formula, space group, case, functional, remark, result, experiment
Cd₃STe₂, Imm2, -, AM05, -, formation energy from the elements -0.4 eV atom⁻¹, -
LaInTe (lanthanum indium telluride), P4/nmm, -, PBEsol, -, cell volume per atom 30 A^3/atom, -
Zr-Ti-In compound Zr₄TiIn, P4/mmm, -, r2SCAN+SOC, -, mean density of states in a window of roughly ±0.2 eV centred on E_F 1.149 states/eV per atom, -
Ga₃BP₄, P-4m2, "(001) biaxial strain, ε = +2.25%", HSE06, -, calculated smallest valence-to-conduction band gap at the same k-point 1.377 eV; total energy per atom referenced to zero strain 9.941 meV per atom; mean biaxial stress (tension positive) 3.825 GPa, -
Sn₂Si₃C₃, Pm, -, PBEsol, -, lowest zone-centre optic mode frequency (negative when imaginary) 77.96 cm-1, -
Hf₂TaIrO₈ (hafnium tantalum iridium oxide), Cmm2, -, PET-MAD-S 1.6 (machine-learned potential), -, shear modulus (VRH average) 89.09 GPa; isotropic Young's modulus in the Voigt–Reuss–Hill (VRH) scheme 236.5 GPa; VRH Poisson's ratio 0.328; aggregate compressional wave velocity V_P 5.911 km/s; transverse elastic wave velocity in the polycrystal 2.994 km/s; Debye temperature from elastic constants 437.1 K, -
GaNbO₄ (gallium orthoniobate), C2/m, -, r2SCAN+D3(BJ)-ATM, -, average high-frequency dielectric constant 4.213; directionally averaged long-wavelength refractive index 2.053, -
K6B2AsP3, P1, -, r2SCAN, -, cell volume per atom 29 A^3/atom, -
Mg₂SiO₄ (dimagnesium silicate), Cmc2₁, "(001) biaxial strain, ε = +1.2%", HSE06, -, calculated E_gap 6.5 eV, "unstrained Mg2SiO4 (forsterite, Pnma): band gap 8.7 eV (300 K, normal-incidence specular reflectance)"
W-Mo compound WMo₃, Immm, -, r2SCAN, -, cell volume per atom 16 A^3/atom, -
TaZr₂Ge₆ (tantalum zirconium germanide), C222, -, PET-OMat-S (machine-learned potential), -, lowest zone-centre optic mode frequency (negative when imaginary) 81.88 cm-1, -
CaTa2O6, C2/m, -, r2SCAN, without LO-TO splitting, ω_max(Γ) 863 cm-1, -
Ga₄Al₂AsSb₅, P3m1, -, PBEsol, -, bulk elastic modulus 54 GPa, -
Pt2InF8, C2/m, +3% biaxial strain in the (010) plane, r2SCAN, -, mean density of states in a window of roughly ±0.4 eV centred on E_F 0.212 states/eV per atom, -
CuF₃ (copper trifluoride), C2/m, "(001) biaxial strain, ε = -0.8%", r2SCAN+D3(BJ), without LO-TO splitting, ω_max(Γ) 522 cm-1, -
Ti-Ta-Ru-Al compound TiTaRuAl₃, Amm2, -, HSE06, -, calculated E_gap 0.0 eV, -
Hf-Ru-Co-Al compound HfRuCoAl, F-43m, -, MACE-MPA-0 (machine-learned potential), -, aggregate compressional wave velocity V_P 5.513 km/s; transverse elastic wave velocity in the polycrystal 3.022 km/s; Debye temperature from elastic constants 410.7 K, -
Ti-Ag-Ga compound Ti₃Ag₂Ga, P4/mmm, -, r2SCAN+SOC, -, mean density of states in a window of roughly ±0.2 eV centred on E_F 1.027 states/eV per atom, -
Ir-Cu compound IrCu₅, R32, -, r2SCAN+SOC, -, cell volume per atom 12 A^3/atom, -
Ti3NbGa2N2, P3m1, -, PBEsol, -, formation energy from the elements -1.2 eV atom⁻¹, -
CaBrF (calcium bromide fluoride), F-43m, -, r2SCAN, -, cell volume per atom 22 A^3/atom, -
Ca4GaSn, P4/mmm, -, PBEsol+SOC, -, mean density of states in a window of roughly ±0.2 eV centred on E_F 1.034 states/eV per atom, -
Ba₂RhTaO₆ (barium rhodium tantalum oxide), Fm-3m, -, HSE06, doubtful, average electron effective mass 0.43 m₀, -
Bi₂Sb₂SSeTe₄, Cm, -, HSE06+D3(BJ), doubtful: it includes the strain energy of another functional's geometry, excess enthalpy over a mechanical mixture of Cm Sb₄SSeTe₄ and Cm Bi₄SSeTe₄ -1.902 meV per atom, -